DFT results

amorphous SiO2 with 4.1 OH per nm², C atom (in C6H6N; bonded to H and 2 C; one of 5 alike) of the adsorbed product of the step OH* + aniline → NHPh* + H2O, coverage 0.69 per nm²
functional: PBEsol ΔSCF on r²SCAN+rVV10 geometries
remark: not checked against measurements; one small patch, and a learned potential made the glass; the surface is metastable, as it has a lower form; the product may have lower forms
core-level C 1s binding-energy shift (relative to C bonded to H and 2 C in gaseous aniline, C-C 1.39 to 1.40 Å): 0.02 eV